Simulation summary

With r2SCAN, we obtain for Nb2VTe4 (space group C2/m) a shortest V–Te bond length of 2.74 Å and a shortest Nb–Te bond length of 2.76 Å.